{"formula": "Mg5Se4S", "sg": "R-3m", "case": "(10-17)-oriented surface", "xc": "r2SCAN+rVV10", "γ_surf [J/m²]": 0.65}